Relaxed structures from a DFT study of Cd on Ga's site next to interstitial F in GaN (P63mc)

They can include metastable forms and reference structures, such as a clean host or a free molecule. Learned potentials proposed many of the starting structures, and made any amorphous part.

A periodic cell (CdFGa149N150), relaxed in HSE06:
301
Lattice="15.9242 0 0 -7.9621 13.7908 0 0 0 15.534" pbc="T T T"
Ga 3.178 1.845 0.001
Ga 6.368 1.842 -0.001
Ga 9.555 1.843 -0.001
Ga 12.739 1.839 0
Ga 7.961 4.598 -0.001
Ga 11.144 4.595 -0.001
Ga -3.187 7.339 0.036
Ga 9.551 7.355 -0.001
Ga -4.808 10.123 0.044
Ga 7.953 10.116 0.001
Ga -6.378 12.876 -0.001
Ga -3.208 12.894 0.044
Ga 0.013 12.881 0.036
Ga -0.003 7.321 0.086
Ga -1.609 10.123 0.058
Ga 1.62 10.133 0.086
N -0.002 1.838 1.95
N 1.594 4.589 1.949
N 4.777 4.597 1.95
N 3.186 7.355 1.948
N 6.37 7.355 1.95
N 4.785 10.116 1.949
N 6.369 12.874 1.95
N 3.18 1.841 1.953
N 6.368 1.843 1.952
N 9.555 1.842 1.952
N 12.74 1.839 1.952
N -1.597 4.587 1.95
N 7.961 4.598 1.952
N 11.144 4.595 1.952
N -3.189 7.348 1.983
N -0.001 7.317 2.03
N 9.55 7.355 1.952
N -4.795 10.119 1.987
N -1.622 10.13 2.019
N 1.625 10.134 2.03
N 7.958 10.116 1.953
N -6.378 12.876 1.952
N -3.199 12.884 1.987
N 0.004 12.878 1.983
N 3.192 12.881 1.95
Ga 1.588 0.923 2.588
Ga 4.773 0.935 2.595
Ga 7.962 0.932 2.591
Ga 11.149 0.924 2.587
Ga 14.331 0.92 2.586
Ga -0.001 3.675 2.584
Ga 3.186 3.677 2.585
Ga 6.369 3.681 2.587
Ga 9.553 3.679 2.588
Ga 12.736 3.674 2.587
Ga -1.602 6.414 2.609
Ga 1.608 6.42 2.601
Ga 4.778 6.435 2.582
Ga 7.959 6.435 2.587
Ga 11.136 6.43 2.591
Ga -3.199 9.194 2.611
Ga -0.001 9.195 2.567
Ga 3.206 9.188 2.601
Ga 6.37 9.194 2.585
Ga 9.539 9.19 2.595
Ga -4.793 11.961 2.6
Ga -1.599 11.964 2.611
Ga 1.607 11.972 2.609
Ga 4.779 11.954 2.584
Ga 7.957 11.954 2.588
N 1.591 0.921 4.541
N 4.777 0.932 4.543
N 7.962 0.934 4.54
N 11.148 0.924 4.54
N 14.332 0.92 4.54
N 0 3.675 4.538
N 3.188 3.676 4.538
N 6.371 3.68 4.54
N 9.553 3.679 4.541
N 12.736 3.675 4.54
N -1.602 6.419 4.55
N 1.611 6.423 4.544
N 4.784 6.432 4.535
N 7.961 6.434 4.54
N 11.134 6.428 4.54
N 0.001 9.193 4.548
N 3.206 9.185 4.544
N 6.373 9.192 4.538
N 9.543 9.188 4.543
N -4.789 11.959 4.545
N 1.602 11.969 4.55
N 4.78 11.953 4.538
N 7.96 11.953 4.541
N -3.194 9.191 4.57
N -1.594 11.961 4.57
Ga 0.005 7.335 5.136
Ga 1.613 10.119 5.136
Ga -0.002 1.839 5.177
Ga 3.181 1.843 5.178
Ga 6.37 1.846 5.18
Ga 9.557 1.843 5.178
Ga 12.74 1.839 5.177
Ga -1.594 4.583 5.179
Ga 1.595 4.587 5.176
Ga 4.779 4.597 5.175
Ga 7.962 4.597 5.177
Ga 11.145 4.592 5.178
Ga -3.194 7.336 5.159
Ga 3.196 7.349 5.175
Ga 6.37 7.354 5.175
Ga 9.549 7.352 5.18
Ga -4.798 10.12 5.161
Ga -1.59 10.112 5.17
Ga 4.787 10.116 5.176
Ga 7.957 10.115 5.178
Ga -6.379 12.877 5.181
Ga -3.201 12.886 5.161
Ga 0.012 12.889 5.159
Ga 3.196 12.879 5.179
Ga 6.369 12.873 5.177
N -0.001 1.837 7.129
N 3.181 1.84 7.129
N 6.371 1.84 7.132
N 9.559 1.843 7.13
N 12.741 1.838 7.129
N -1.593 4.584 7.127
N 1.596 4.581 7.124
N 4.78 4.595 7.128
N 7.963 4.597 7.13
N 11.146 4.592 7.13
N -3.195 7.326 7.103
N 0.009 7.312 7.081
N 3.195 7.35 7.12
N 6.373 7.354 7.128
N 9.554 7.354 7.132
N -4.807 10.125 7.108
N 1.634 10.127 7.081
N 4.793 10.119 7.124
N 7.959 10.116 7.129
N -6.375 12.874 7.133
N -3.21 12.892 7.108
N 0.02 12.895 7.104
N 3.196 12.878 7.127
N 6.371 12.873 7.129
N -1.591 10.113 7.173
Ga 0.085 9.145 7.639
Ga -1.593 6.425 7.744
Ga 1.608 6.417 7.747
Ga -3.253 9.155 7.671
Ga 3.209 9.19 7.747
Ga -1.593 12.031 7.671
Ga 1.602 11.958 7.744
Ga 1.59 0.922 7.768
Ga 4.772 0.933 7.766
Ga 7.969 0.932 7.769
Ga 11.151 0.922 7.768
Ga 14.332 0.92 7.766
Ga 0.001 3.673 7.767
Ga 3.188 3.676 7.766
Ga 6.371 3.68 7.767
Ga 9.555 3.678 7.768
Ga 12.739 3.673 7.768
Ga 4.783 6.433 7.766
Ga 7.961 6.434 7.767
Ga 11.139 6.423 7.769
Ga 6.373 9.192 7.766
Ga 9.54 9.192 7.766
Ga -4.785 11.957 7.763
Ga 4.781 11.954 7.767
Ga 7.959 11.954 7.768
N 0.076 9.15 9.57
N -3.224 9.176 9.636
N -1.596 11.995 9.636
N 1.593 0.918 9.72
N 4.779 0.919 9.718
N 7.962 0.917 9.722
N 11.147 0.921 9.717
N 14.332 0.92 9.718
N 0 3.678 9.719
N 3.192 3.671 9.715
N 6.373 3.675 9.719
N 9.555 3.677 9.72
N 12.738 3.676 9.717
N -1.604 6.434 9.688
N 1.613 6.418 9.689
N 4.786 6.431 9.717
N 7.966 6.434 9.719
N 11.149 6.437 9.722
N 3.21 9.185 9.689
N 6.379 9.191 9.715
N 9.556 9.193 9.717
Ga -1.576 10.104 9.681
N -4.774 11.95 9.718
N 1.589 11.963 9.688
N 4.777 11.953 9.719
N 7.963 11.952 9.72
Ga 0.01 7.33 10.316
Ga -3.176 7.358 10.347
Ga 3.188 7.354 10.345
Ga 1.619 10.117 10.316
Ga 0.002 12.862 10.347
Ga -0.001 1.839 10.356
Ga 3.185 1.838 10.354
Ga 6.371 1.839 10.357
Ga 9.557 1.838 10.355
Ga 12.74 1.839 10.355
Ga -1.594 4.599 10.356
Ga 1.599 4.591 10.351
Ga 4.78 4.595 10.355
Ga 7.963 4.596 10.355
Ga 11.149 4.595 10.355
Ga 6.373 7.354 10.355
Ga 9.555 7.354 10.357
Ga -4.779 10.114 10.351
Ga 4.785 10.111 10.351
Ga 7.963 10.114 10.354
Ga -6.371 12.872 10.358
Ga -3.186 12.872 10.351
Ga 3.182 12.871 10.356
Ga 6.369 12.873 10.356
F -1.204 9.888 11.541
N 0.003 7.145 12.213
N 1.776 10.216 12.213
N -0.001 1.833 12.307
N 3.181 1.836 12.305
N 6.37 1.84 12.311
N 9.555 1.843 12.308
N 12.74 1.839 12.306
N -1.612 4.57 12.307
N 1.612 4.55 12.301
N 4.782 4.594 12.307
N 7.963 4.597 12.307
N 11.144 4.594 12.308
N -3.187 7.365 12.309
N 3.187 7.354 12.303
N 6.374 7.353 12.307
N 9.554 7.354 12.311
N -4.812 10.112 12.306
N 4.828 10.12 12.301
N 7.962 10.118 12.305
N -6.367 12.87 12.311
N -3.201 12.903 12.306
N -0.009 12.868 12.309
N 3.199 12.903 12.307
N 6.374 12.876 12.307
Ga 1.59 0.92 12.943
Ga 4.765 0.942 12.947
Ga 7.969 0.928 12.945
Ga 11.153 0.93 12.945
Ga 14.33 0.92 12.942
Ga -0.003 3.674 12.936
Ga 3.195 3.666 12.944
Ga 6.372 3.681 12.944
Ga 9.552 3.679 12.944
Ga 12.733 3.668 12.945
Ga -1.587 6.413 12.942
Ga 1.601 6.384 12.925
Ga 4.777 6.436 12.939
Ga 7.961 6.432 12.944
Ga 11.143 6.425 12.945
Ga 3.234 9.213 12.925
Ga 6.385 9.191 12.944
Ga 9.529 9.193 12.947
N -1.769 10.215 12.876
Ga 1.615 11.959 12.942
Ga 4.779 11.957 12.936
Ga 7.961 11.955 12.943
Ga -4.778 11.952 12.953
Ga -3.328 9.137 13.059
Ga -1.615 12.104 13.058
Cd 0.253 9.048 13.17
N 1.59 0.922 14.896
N 4.771 0.928 14.902
N 7.963 0.921 14.9
N 11.146 0.925 14.898
N 14.33 0.921 14.896
N -0.002 3.678 14.893
N 3.187 3.678 14.897
N 6.37 3.679 14.897
N 9.552 3.679 14.896
N 12.734 3.676 14.898
N -1.595 6.437 14.908
N 1.585 6.433 14.895
N 4.775 6.437 14.894
N 7.961 6.435 14.897
N 11.146 6.435 14.9
N 3.184 9.202 14.895
N 6.37 9.192 14.897
N 9.544 9.196 14.902
N -4.78 11.954 14.91
N 1.59 11.954 14.908
N 4.776 11.954 14.893
N 7.959 11.953 14.896
N -3.23 9.186 14.99
N -1.608 11.995 14.99
N 0.01 9.188 15.273
Ga -0.003 1.841 15.53
Ga -1.596 4.593 15.53
Ga 1.592 4.595 15.529
Ga 4.776 4.6 15.53
Ga 3.177 7.36 15.523
Ga 6.367 7.355 15.53
Ga 4.779 10.114 15.529
Ga 3.187 12.876 15.53
Ga 6.366 12.874 15.53

A periodic cell (CdFGa149N150, charge -1, net moment 1 μB), relaxed in HSE06:
301
Lattice="15.9242 0 0 -7.9621 13.7908 0 0 0 15.534" pbc="T T T"
Ga 9.552 1.842 0
Cd -0.061 1.931 -0.001
Ga 3.267 1.872 0.001
Ga 6.398 1.85 0
Ga 4.825 4.633 0.028
Ga 7.975 4.603 0.002
Ga -1.657 4.691 0.023
Ga -3.21 7.389 0.005
Ga 3.195 7.369 0.001
Ga 6.376 7.361 0.003
Ga 9.55 7.354 0.002
Ga -4.777 10.096 0.006
Ga 4.769 10.103 0.001
Ga 7.947 10.094 0.001
Ga -6.387 12.732 0.069
N 12.746 1.837 1.948
N 3.184 12.872 1.949
N 3.197 1.84 1.957
N 6.379 1.843 1.956
N 9.557 1.842 1.955
N -1.609 4.614 1.98
N 1.597 4.607 1.96
N 4.799 4.61 1.981
N 7.969 4.601 1.957
N 11.145 4.6 1.955
N -3.194 7.365 1.96
N -0.002 7.359 1.952
N 3.191 7.361 1.958
N 6.375 7.358 1.958
N 9.553 7.356 1.957
N -4.779 10.109 1.959
N -1.595 10.115 1.954
N 1.592 10.115 1.953
N 4.777 10.11 1.957
N 7.959 10.109 1.957
N -6.373 12.844 1.995
N -3.186 12.872 1.953
N 0 12.873 1.952
N 6.367 12.867 1.953
N 0.022 1.834 2.15
Ga 1.613 0.91 2.618
Ga 4.787 0.922 2.59
Ga 7.968 0.92 2.589
Ga 11.153 0.921 2.582
Ga 14.334 0.913 2.612
Ga 0.003 3.696 2.609
Ga 3.188 3.687 2.581
Ga 6.38 3.681 2.598
Ga 9.558 3.679 2.591
Ga 12.739 3.675 2.591
Ga -1.597 6.447 2.597
Ga 1.594 6.441 2.586
Ga 4.781 6.444 2.599
Ga 7.963 6.437 2.593
Ga 11.146 6.436 2.592
Ga -3.185 9.196 2.596
Ga 0 9.195 2.585
Ga 3.183 9.195 2.59
Ga 6.367 9.192 2.594
Ga 9.552 9.192 2.594
Ga -4.768 11.943 2.605
Ga 7.946 11.944 2.609
Ga -1.591 11.954 2.586
Ga 1.593 11.953 2.585
Ga 4.774 11.951 2.586
N 4.786 0.918 4.543
N 7.966 0.918 4.541
N 11.144 0.918 4.538
N 3.188 3.679 4.541
N 6.376 3.678 4.548
N 9.555 3.678 4.544
N 12.736 3.677 4.546
N -1.596 6.445 4.549
N 1.594 6.443 4.542
N 4.779 6.441 4.55
N 7.962 6.436 4.547
N 11.146 6.437 4.546
N -3.185 9.196 4.547
N -0.001 9.197 4.54
N 3.183 9.196 4.543
N 6.368 9.192 4.546
N 9.554 9.193 4.546
N 4.773 11.948 4.54
N -1.59 11.951 4.54
N 1.591 11.952 4.539
N 1.614 0.906 4.572
N 14.318 0.909 4.568
N -0.001 3.696 4.567
N -4.771 11.945 4.552
N 7.958 11.947 4.556
Ga 0.003 1.84 5.156
Ga 3.195 1.841 5.183
Ga 6.376 1.839 5.177
Ga 9.556 1.839 5.176
Ga 12.734 1.839 5.181
Ga -1.596 4.603 5.181
Ga 1.596 4.603 5.179
Ga 4.779 4.598 5.174
Ga 7.965 4.597 5.183
Ga 11.147 4.597 5.179
Ga -3.187 7.357 5.182
Ga 0 7.358 5.177
Ga 3.184 7.358 5.179
Ga 6.37 7.355 5.184
Ga 9.554 7.354 5.182
Ga -4.777 10.109 5.184
Ga -1.591 10.114 5.179
Ga 1.591 10.114 5.177
Ga 4.775 10.112 5.178
Ga 7.96 10.108 5.184
Ga -6.367 12.864 5.187
Ga -3.18 12.871 5.178
Ga 0.001 12.871 5.176
Ga 3.183 12.871 5.173
Ga 6.363 12.866 5.185
N -0.002 1.837 7.117
N 3.193 1.839 7.131
N 6.376 1.84 7.127
N 9.553 1.839 7.128
N 12.73 1.84 7.129
N -1.598 4.601 7.13
N 1.596 4.601 7.127
N 4.782 4.599 7.125
N 7.963 4.597 7.134
N 11.143 4.599 7.13
N -3.188 7.356 7.133
N -0.002 7.358 7.128
N 3.186 7.356 7.13
N 6.37 7.353 7.135
N 9.553 7.354 7.134
N -4.778 10.109 7.134
N -1.593 10.112 7.131
N 1.591 10.113 7.129
N 4.775 10.109 7.13
N 7.961 10.105 7.132
N -6.369 12.862 7.134
N -3.182 12.867 7.126
N 0 12.87 7.129
N 3.181 12.869 7.125
N 6.365 12.861 7.131
Ga 14.327 0.917 7.748
Ga 1.591 0.919 7.753
Ga 4.785 0.916 7.757
Ga 7.964 0.919 7.766
Ga 11.144 0.917 7.764
Ga -0.001 3.677 7.754
Ga 3.188 3.681 7.759
Ga 6.369 3.678 7.768
Ga 9.555 3.677 7.769
Ga 12.737 3.679 7.763
Ga -1.593 6.437 7.767
Ga 1.591 6.438 7.764
Ga 4.776 6.433 7.769
Ga 7.962 6.435 7.771
Ga 11.146 6.435 7.77
Ga -3.185 9.193 7.77
Ga -0.001 9.192 7.769
Ga 3.183 9.192 7.767
Ga 6.367 9.191 7.77
Ga 9.554 9.191 7.771
Ga -4.774 11.949 7.765
Ga 4.771 11.948 7.765
Ga 7.959 11.946 7.762
Ga -1.591 11.95 7.768
Ga 1.591 11.95 7.766
N 1.594 0.916 9.7
N 4.796 0.908 9.697
N 7.965 0.917 9.716
N 11.138 0.914 9.712
N 14.312 0.906 9.689
N -0.003 3.679 9.699
N 3.189 3.682 9.699
N 6.368 3.678 9.719
N 9.553 3.677 9.72
N 12.733 3.679 9.708
N -1.594 6.439 9.714
N 1.59 6.444 9.707
N 4.776 6.433 9.72
N 7.961 6.435 9.722
N 11.145 6.435 9.72
N -3.186 9.193 9.72
N -0.002 9.193 9.719
N 3.181 9.192 9.717
N 6.367 9.19 9.721
N 9.553 9.191 9.722
N -4.772 11.947 9.712
N -1.591 11.948 9.719
N 1.589 11.949 9.718
N 4.766 11.943 9.712
N 7.958 11.942 9.706
Ga -0.019 1.832 10.326
Ga 3.202 1.838 10.318
Ga 12.731 1.839 10.339
Ga -1.593 4.595 10.349
Ga 1.594 4.6 10.343
Ga -6.373 12.865 10.333
Ga 6.363 12.862 10.336
Ga 6.373 1.838 10.352
Ga 9.554 1.838 10.355
Ga 4.771 4.592 10.366
Ga 7.96 4.595 10.358
Ga 11.148 4.596 10.358
Ga -3.185 7.353 10.357
Ga -0.001 7.352 10.358
Ga 3.182 7.352 10.356
Ga 6.366 7.351 10.359
Ga 9.554 7.353 10.359
Ga -4.778 10.112 10.356
Ga -1.593 10.111 10.357
Ga 1.591 10.11 10.356
Ga 4.773 10.109 10.355
Ga 7.959 10.11 10.357
Ga -3.184 12.87 10.353
Ga -0.001 12.87 10.355
Ga 3.182 12.869 10.355
N -0.065 1.799 12.242
N 3.252 1.823 12.235
N 6.389 1.841 12.303
N 9.551 1.84 12.304
N 12.709 1.845 12.282
N -1.611 4.608 12.285
N 1.605 4.634 12.266
N 4.776 4.594 12.314
N 7.962 4.598 12.309
N 11.142 4.6 12.309
N -3.192 7.36 12.305
N -0.006 7.36 12.309
N 3.19 7.361 12.305
N 6.369 7.351 12.309
N 9.552 7.355 12.311
N -4.78 10.11 12.307
N -1.594 10.112 12.309
N 1.59 10.112 12.308
N 4.772 10.104 12.305
N 7.959 10.105 12.309
N -6.374 12.843 12.274
N 6.356 12.834 12.279
N -3.182 12.86 12.307
N -0.001 12.87 12.308
N 3.18 12.869 12.306
Ga 1.622 0.923 12.858
Ga 4.796 0.917 12.925
Ga 7.967 0.92 12.943
Ga 11.141 0.92 12.942
Ga 14.294 0.892 12.895
Ga 6.365 3.68 12.947
Ga 9.554 3.678 12.943
Ga 12.745 3.678 12.94
Ga -1.598 6.433 12.948
Ga 1.593 6.438 12.939
Ga 4.773 6.428 12.947
Ga 7.96 6.435 12.945
Ga 11.146 6.436 12.945
Ga -3.188 9.194 12.941
Ga -0.003 9.192 12.946
Ga 3.182 9.19 12.945
Ga 6.364 9.189 12.942
Ga 9.552 9.193 12.944
Ga -1.593 11.949 12.945
Ga 1.591 11.95 12.944
Ga 4.771 11.941 12.943
Ga -4.785 11.952 12.938
Ga 7.957 11.951 12.933
Ga 0.01 3.69 12.954
Ga 3.158 3.657 12.969
F 1.519 2.615 13.887
N 1.947 0.615 14.827
N 14.178 0.812 14.806
N 4.834 0.92 14.887
N 7.971 0.918 14.896
N 11.117 0.917 14.894
N 6.395 3.687 14.903
N 9.554 3.68 14.897
N 12.722 3.685 14.898
N -0.086 4.006 14.868
N 7.964 6.439 14.9
N 11.138 6.442 14.901
N -1.638 6.52 14.897
N 1.614 6.489 14.893
N 4.794 6.458 14.902
N -3.192 9.214 14.895
N -0.003 9.207 14.899
N 3.182 9.201 14.897
N 6.363 9.189 14.896
N 9.55 9.192 14.901
N -4.76 11.922 14.898
N 4.752 11.92 14.895
N 7.941 11.924 14.897
N -1.591 11.954 14.899
N 1.586 11.952 14.896
N 3.271 3.741 14.959
Ga 12.721 1.831 15.516
Ga 1.591 4.639 15.522
Ga 11.141 4.599 15.532
Ga -0.003 7.36 15.524
Ga -1.593 10.118 15.532
Ga 1.591 10.115 15.531
Ga -3.182 12.877 15.53
Ga 0 12.873 15.53
Ga 3.181 12.87 15.525
Ga 6.339 12.852 15.525

A periodic cell (CdFGa149N150, charge -2), relaxed in HSE06:
301
Lattice="15.9242 0 0 -7.9621 13.7908 0 0 0 15.534" pbc="T T T"
Ga 9.543 1.84 0.002
Ga 4.819 4.621 0.031
Ga 7.971 4.6 0.003
Ga 11.14 4.596 0
Ga -1.643 4.664 0.022
Ga -3.202 7.376 0.005
Ga 6.376 7.362 0.003
Ga 9.55 7.353 0.003
Ga -4.768 10.088 0.005
Ga 4.773 10.103 0.002
Ga 7.958 10.108 0
Ga -6.337 12.795 0.022
N 3.193 1.836 1.959
N 6.376 1.842 1.958
N 9.551 1.841 1.958
N 12.733 1.838 1.954
N -1.614 4.614 1.983
N 1.594 4.605 1.959
N 4.8 4.61 1.987
N 7.967 4.6 1.959
N 11.141 4.599 1.958
N -3.194 7.361 1.962
N -0.003 7.357 1.952
N 3.19 7.359 1.958
N 6.375 7.358 1.959
N 9.553 7.354 1.959
N -4.776 10.103 1.962
N -1.594 10.112 1.955
N 1.593 10.114 1.954
N 4.777 10.109 1.958
N 7.961 10.108 1.958
N -6.366 12.845 1.983
N -3.184 12.868 1.952
N 0.001 12.871 1.954
N 3.183 12.87 1.952
N 6.366 12.867 1.954
N 0 1.839 2.179
Ga 1.6 0.911 2.603
Ga 4.776 0.921 2.582
Ga 7.962 0.919 2.588
Ga 11.148 0.921 2.584
Ga 14.329 0.918 2.61
Ga -0.003 3.688 2.603
Ga 3.184 3.677 2.57
Ga 6.377 3.678 2.598
Ga 9.555 3.678 2.592
Ga 12.737 3.674 2.592
Ga -1.597 6.443 2.595
Ga 1.593 6.434 2.582
Ga 4.781 6.443 2.598
Ga 7.962 6.436 2.593
Ga 11.145 6.435 2.592
Ga -3.185 9.194 2.595
Ga 0 9.192 2.583
Ga 3.184 9.194 2.589
Ga 6.37 9.195 2.592
Ga 9.553 9.193 2.592
Ga -4.773 11.944 2.595
Ga -1.594 11.953 2.583
Ga 1.593 11.953 2.585
Ga 4.778 11.953 2.584
Ga 7.957 11.952 2.592
N 4.786 0.917 4.541
N 7.963 0.917 4.543
N 11.139 0.917 4.541
N 3.187 3.679 4.538
N 9.553 3.678 4.547
N 12.733 3.677 4.55
N -1.597 6.446 4.549
N 1.594 6.445 4.541
N 7.962 6.436 4.548
N 11.144 6.436 4.547
N -3.184 9.194 4.549
N 0 9.197 4.539
N 3.183 9.197 4.543
N 6.369 9.192 4.547
N 9.554 9.192 4.548
N -4.771 11.943 4.549
N 4.772 11.947 4.541
N 7.958 11.947 4.55
N -1.59 11.95 4.539
N 1.591 11.951 4.54
N 1.612 0.905 4.57
N 14.308 0.906 4.573
N -0.003 3.702 4.57
N 6.376 3.677 4.55
N 4.78 6.442 4.55
Ga 0 1.839 5.143
Ga 3.19 1.839 5.175
Ga 6.372 1.837 5.176
Ga 9.553 1.838 5.177
Ga 12.731 1.838 5.183
Ga -1.596 4.603 5.181
Ga 1.595 4.602 5.175
Ga 4.776 4.597 5.17
Ga 7.963 4.597 5.184
Ga 11.146 4.596 5.181
Ga -3.187 7.357 5.183
Ga 0 7.358 5.174
Ga 3.184 7.358 5.176
Ga 6.37 7.356 5.184
Ga 9.554 7.355 5.183
Ga -4.777 10.111 5.183
Ga -1.591 10.114 5.178
Ga 1.591 10.114 5.176
Ga 4.775 10.112 5.177
Ga 7.961 10.113 5.181
Ga -6.367 12.865 5.181
Ga -3.183 12.87 5.174
Ga 0 12.87 5.176
Ga 3.183 12.871 5.174
Ga 6.364 12.865 5.183
N -0.003 1.837 7.11
N 3.192 1.839 7.125
N 6.375 1.84 7.126
N 9.551 1.84 7.13
N 12.728 1.841 7.131
N -1.601 4.602 7.131
N 1.596 4.603 7.125
N 4.782 4.6 7.122
N 7.962 4.598 7.136
N 11.141 4.599 7.132
N -3.189 7.357 7.134
N -0.004 7.36 7.124
N 3.188 7.359 7.126
N 6.371 7.355 7.136
N 9.553 7.354 7.135
N -4.778 10.109 7.134
N -1.593 10.113 7.131
N 1.591 10.114 7.129
N 4.776 10.111 7.13
N 7.961 10.107 7.132
N -6.369 12.862 7.131
N -3.182 12.866 7.124
N 0 12.87 7.129
N 3.181 12.87 7.127
N 6.366 12.86 7.131
Ga 14.329 0.918 7.748
Ga 1.589 0.92 7.751
Ga 4.782 0.916 7.755
Ga 7.961 0.919 7.768
Ga 11.143 0.918 7.767
Ga -0.001 3.674 7.751
Ga 3.187 3.679 7.756
Ga 6.367 3.677 7.768
Ga 9.553 3.677 7.771
Ga 12.736 3.679 7.765
Ga -1.593 6.437 7.767
Ga 1.591 6.442 7.755
Ga 4.776 6.434 7.768
Ga 7.961 6.435 7.773
Ga 11.145 6.435 7.772
Ga -3.185 9.194 7.771
Ga -0.001 9.194 7.768
Ga 3.184 9.193 7.768
Ga 6.368 9.193 7.771
Ga 9.553 9.193 7.772
Ga 4.774 11.95 7.767
Ga 7.962 11.949 7.766
Ga -4.777 11.952 7.767
Ga -1.593 11.952 7.768
Ga 1.591 11.952 7.768
N 1.591 0.916 9.694
N 4.796 0.907 9.692
N 7.964 0.917 9.717
N 11.137 0.915 9.713
N 14.312 0.908 9.687
N -0.003 3.678 9.694
N 3.189 3.68 9.694
N 6.368 3.677 9.718
N 9.552 3.678 9.721
N 12.733 3.68 9.709
N -1.594 6.441 9.713
N 4.776 6.435 9.718
N 7.961 6.435 9.723
N 11.144 6.436 9.721
N 1.591 6.458 9.692
N -3.185 9.194 9.72
N -0.002 9.197 9.718
N 3.184 9.196 9.717
N 6.368 9.192 9.721
N 9.553 9.192 9.721
N -4.773 11.949 9.713
N -1.59 11.949 9.718
N 4.768 11.946 9.713
N 7.961 11.945 9.709
N 1.59 11.951 9.719
Ga -0.015 1.83 10.341
Ga 3.197 1.833 10.327
Ga 12.734 1.839 10.343
Ga 1.593 4.611 10.327
Ga 6.367 12.867 10.343
Ga 6.368 1.837 10.356
Ga 9.553 1.838 10.358
Ga -1.59 4.594 10.35
Ga 4.768 4.592 10.365
Ga 7.958 4.595 10.361
Ga 11.148 4.595 10.361
Ga -3.184 7.353 10.359
Ga 0 7.355 10.357
Ga 3.182 7.355 10.356
Ga 6.365 7.353 10.361
Ga 9.554 7.355 10.362
Ga -4.778 10.115 10.359
Ga -1.593 10.113 10.359
Ga 1.591 10.112 10.358
Ga 4.775 10.113 10.358
Ga 7.961 10.115 10.361
Ga -6.371 12.875 10.35
Ga -3.186 12.872 10.357
Ga -0.001 12.871 10.358
Ga 3.184 12.871 10.359
N -0.074 1.796 12.247
N 3.262 1.809 12.229
N 1.605 4.679 12.229
N 6.39 1.84 12.304
N 9.549 1.84 12.307
N 12.703 1.847 12.282
N -1.614 4.611 12.284
N 4.783 4.6 12.31
N 7.962 4.598 12.31
N 11.14 4.6 12.31
N -3.192 7.358 12.306
N -0.01 7.37 12.306
N 3.196 7.372 12.304
N 6.37 7.354 12.31
N 9.552 7.354 12.312
N -4.778 10.106 12.306
N -1.594 10.113 12.309
N 1.591 10.115 12.309
N 4.776 10.108 12.307
N 7.961 10.106 12.31
N -6.369 12.846 12.284
N 6.358 12.836 12.282
N -3.177 12.856 12.306
N 0.001 12.87 12.309
N 3.182 12.87 12.309
Ga 4.79 0.914 12.934
Ga 7.964 0.921 12.948
Ga 11.141 0.923 12.949
Ga 14.294 0.898 12.912
Ga 0.017 3.693 12.95
Ga 6.363 3.678 12.949
Ga 9.553 3.677 12.946
Ga 12.746 3.677 12.943
Ga 1.594 6.45 12.934
Ga 4.774 6.43 12.949
Ga 7.96 6.435 12.947
Ga 11.147 6.435 12.947
Ga -3.187 9.193 12.945
Ga -0.003 9.195 12.949
Ga 3.187 9.196 12.948
Ga 6.369 9.193 12.945
Ga 9.554 9.194 12.947
Ga -1.593 11.949 12.949
Ga 4.777 11.946 12.948
Ga 1.592 11.952 12.947
Ga 7.965 11.959 12.943
Ga 1.615 0.927 12.95
Ga 3.155 3.661 12.957
Ga -1.596 6.431 12.951
Ga -4.783 11.952 12.951
F 1.576 2.749 13.737
N 14.148 0.813 14.813
N 1.801 0.703 14.874
N 4.826 0.916 14.89
N 7.965 0.918 14.9
N 11.105 0.918 14.899
N 6.396 3.684 14.904
N 9.551 3.679 14.9
N 12.716 3.684 14.9
N -0.083 3.966 14.874
N 7.964 6.437 14.901
N 11.138 6.439 14.903
N -1.632 6.503 14.899
N 1.614 6.48 14.89
N 4.796 6.455 14.904
N -3.182 9.195 14.897
N 0 9.202 14.901
N 3.185 9.197 14.9
N 6.369 9.191 14.899
N 9.553 9.185 14.903
N -4.739 11.884 14.899
N -1.586 11.949 14.901
N 4.755 11.917 14.899
N 7.956 11.929 14.9
N 1.589 11.95 14.899
N 3.278 3.732 14.967
Ga 3.199 1.83 15.512
Ga 6.379 1.843 15.532
Ga 12.721 1.83 15.521
Cd 0.02 1.85 15.514
Ga 1.591 4.614 15.512
Ga -0.001 7.35 15.522
Ga 3.193 7.361 15.532
Ga -1.593 10.113 15.532
Ga 1.593 10.113 15.531
Ga -3.19 12.873 15.522
Ga -0.001 12.872 15.531
Ga 3.186 12.872 15.526
Ga 6.352 12.86 15.521
